DFT results

[AK13] CaPb2O5 (C2/c): calculated bandgap energy = 1.17 eV
[HSE06+D3(BJ)] Mo3TiS4Se4 (P3m1, no. 156): calculated min. direct gap = 1.356 eV